First-principles data

Formula, Theory, Remark, Activation enthalpy at 298 K relative to the separated reactants on the singlet surface [kJ mol⁻¹]
homogeneous gas-phase silylation step RhCl(PF3)2 + SiH4 → Rh(SiH3)(PF3)2 + HCl, PW6B95-D3(BJ)//ωB97X-D3(BJ), not checked against measurements; the saddle lies below the separated products, 7.3